Simulation summary

r2SCAN+rVV10 with HSE06 band edges predicts that the cubic CdSe (100)/Cu₂ZnGeTe₄ (100) heterojunction, fit 2 has a barrier height for holes going from CdSe to Cu₂ZnGeTe₄ of -1.18 eV and a barrier height for electrons going from Cu₂ZnGeTe₄ to CdSe of -0.181 eV.

r2SCAN+rVV10 with HSE06 band edges gives the MgCl₂ (0001)/PbBr₂ (001) heterojunction a barrier height for holes going from MgCl₂ to PbBr₂ of -2.01 eV and a barrier height for electrons going from PbBr₂ to MgCl₂ of 1.48 eV.

r2SCAN+rVV10 with HSE06 band edges predicts that P63/m PrBr3(10-10) on R3m InGaZnO4(11-20) (remark: 4f levels left out) has a barrier height for holes going from PrBr₃ to InGaZnO₄ of 0.0859 eV and a barrier height for electrons going from InGaZnO₄ to PrBr₃ of 1.41 eV.

r2SCAN+rVV10 with HSE06 band edges predicts that Fm-3m Au(110) on F-43m BeTe(110) (remark: this method failed a lab check: a barrier's change between two metals on one substrate) has a Schottky barrier height for electrons of 1.65 eV and a Schottky barrier height for holes of 0.738 eV.

r2SCAN meta-GGA gives the Ta₃Re₃Co₂B(112̄0) surface (P6̄2m) a specific surface energy of 3.14 J/m^2.

r2SCAN+rVV10 predicts that Cu₂CdGeS₄ (110) covered by RbCl (100) has a work of interfacial separation of 0.305 J/m^2, a shortest distance across the interface of 2.67 angstrom and an interfacial dipole energy of -1.08 eV.

r2SCAN+rVV10 gives R-3m Sb(0001) on P63/mmc Ho(0001) a work of interfacial separation of 1.66 J/m^2, a shortest distance across the interface of 2.89 angstrom and a work function of Sb minus that of Ho of 0.886 eV.

r2SCAN+rVV10 with HSE06 band edges predicts that the SnO₂ (110)/SbI₃ (101̄1) heterojunction has a barrier height for holes going from SnO₂ to SbI₃ of -2.16 eV and a barrier height for electrons going from SbI₃ to SnO₂ of -1.50 eV.

a dielectric-dependent hybrid + spin-orbit coupling gives the β-Ga₂O₃–β-Al₀.₇₅In₀.₅Ga₀.₇₅O₃ heterointerface, strained to β-Ga₂O₃ (2̄01) (remark: this method failed a lab check: barrier for holes) a barrier height for holes going from β-Ga₂O₃ to β-Al₀.₇₅In₀.₅Ga₀.₇₅O₃ of -0.261 eV.

r2SCAN meta-GGA predicts that a Ti₃Zr gate electrode on a-Al₂O₃ (remark: a learned potential made the glass) has a vacuum work function of the separated metal slab of 3.48 eV and an unrelaxed work of separation of 4.46 J/m^2.

r2SCAN+rVV10 predicts that Mo₃B₂ (201) covered by CrO₂ (100), fit 3 has a work of interfacial separation of 3.68 J/m^2, a shortest distance across the interface of 1.44 angstrom and a work function of CrO₂ minus that of Mo₃B₂ of 1.59 eV.

r2SCAN meta-GGA gives the SrLaScSiO₆(100) surface (F4̄3m) (remark: may be polar) a specific surface energy of 1.49 J/m^2.

r2SCAN meta-GGA predicts that TaWC₂ (P6̄m2) has a mass density of 14.77 g/cm³, an energy relative to the most stable decomposition products of 221 meV per atom, a cohesion energy of 8.00 eV/atom and a total DOS at the Fermi energy of 0.43 per eV per atom.

r2SCAN+rVV10 predicts that AgAlTe₂ (110) covered by AgAlO₂ (101̄0) has a work of interfacial separation of 0.769 J/m^2, a shortest distance across the interface of 1.76 angstrom and an interfacial dipole energy of -0.667 eV.

r2SCAN+rVV10 with HSE06 band edges predicts that Pmmn Cu3Al(100) on P-3m1 MgBr2(0001) (remark: this method failed a lab check: a barrier's change between two metals on one substrate) has a Schottky barrier height for electrons of 2.12 eV and a Schottky barrier height for holes of 3.34 eV.

r2SCAN+rVV10 predicts that HfS₃ (001) covered by Cu (110) (remark: this method failed a lab check: work of separation) has a work of interfacial separation of 1.60 J/m^2.

HSE06 + spin-orbit coupling predicts that the InₓGa₁₋ₓAs (x = 0.875)–In₀.₇₅Al₀.₂₅As₀.₅P₀.₅ heterointerface, strained to InAs (001) has a barrier height for electrons going from In₀.₈₇₅Ga₀.₁₂₅As to In₀.₇₅Al₀.₂₅As₀.₅P₀.₅ of 0.546 eV, a barrier height for holes going from In₀.₈₇₅Ga₀.₁₂₅As to In₀.₇₅Al₀.₂₅As₀.₅P₀.₅ of 0.195 eV, a computed bandgap of In₀.₈₇₅Ga₀.₁₂₅As of 0.256 eV and a computed bandgap of In₀.₇₅Al₀.₂₅As₀.₅P₀.₅ of 0.997 eV.

r2SCAN+rVV10 gives Ti₂AlC (0001) covered by PtTe (0001) a work of interfacial separation of 2.71 J/m^2, a shortest distance across the interface of 2.62 angstrom and a work function of PtTe minus that of Ti₂AlC of 0.00474 eV.

r2SCAN+rVV10 gives V₆C₅ (0001) covered by Ag (111) a work of interfacial separation of 2.93 J/m^2, a shortest distance across the interface of 2.21 angstrom and a work function of Ag minus that of V₆C₅ of -1.02 eV.

r2SCAN meta-GGA predicts that ReC (P-6m2) has a mean atomic volume of 10.0 Å3/atom.

r2SCAN meta-GGA gives TiTaC (P3̄m1) a ΔEf of -0.71 eV/atom.

r2SCAN+rVV10 gives Os(0001) on MoC(10−10) (tungsten carbide structure) a work of separation (WoS) of 5.37 J/m^2, an interfacial work of adhesion (bounded above by 2γ of the metal) of 5.37 J/m^2, a Young–Dupré contact angle of 61.7 degrees and an equilibrium interfacial distance d0 of 1.53 angstrom.

r2SCAN+rVV10 with HSE06 band edges predicts that Fm-3m BaF2(110) on R-3m Sr3P2O8(01-12) has a barrier height for holes going from BaF₂ to Sr₃P₂O₈ of -2.13 eV and a barrier height for electrons going from Sr₃P₂O₈ to BaF₂ of -0.826 eV.

r2SCAN+rVV10 predicts that hexagonal GaN (0001)A covered by MoSe₂ (0001) has a shortest distance across the interface of 1.79 angstrom.

r2SCAN+rVV10 predicts that YMg (110) covered by Al (110), fit 2 has a work of interfacial separation of 2.16 J/m^2, a shortest distance across the interface of 2.77 angstrom and a work function of Al minus that of YMg of 0.483 eV.

r2SCAN+rVV10 predicts that a PbBi₂Te₄/antimonene van der Waals heterostructure (remark: unreliable, as it has next to no gap) has an interfacial binding energy (Eb) of 13.1 meV/Å², an interlayer distance d of 3.70 angstrom and an interface dipole potential step of 0.0656 eV.

r2SCAN meta-GGA gives L21 Rh₂HfIn a mass density of 12.42 g/cm³, an energy relative to the most stable decomposition products of 23 meV per atom, a cohesion energy of 5.76 eV/atom and a total DOS at the Fermi energy of 0.67 per eV per atom.

r2SCAN meta-GGA gives CaGe2 on Si(111) an interface energy per unit area of -0.202 J/m^2.

r2SCAN+rVV10 predicts that PdCoO₂ (011̄2) covered by Na (110) has a work of interfacial separation of 1.45 J/m^2, a shortest distance across the interface of 2.22 angstrom and a work function of Na minus that of PdCoO₂ of -2.20 eV.

r2SCAN+rVV10 gives HfSiO₄ (101) covered by TmMg (110) (remark: this method failed a lab check: work of separation) a work of interfacial separation of 2.05 J/m^2.

r2SCAN+rVV10 gives ZnO₂H₂ (001) covered by PdTe₂ (0001) a shortest distance across the interface of 2.30 angstrom and an interfacial dipole energy of -0.675 eV.

r2SCAN+rVV10 predicts that GaGeTe (0001) covered by Ti (0001) (remark: this method failed a lab check: work of separation) has a work of interfacial separation of 1.43 J/m^2.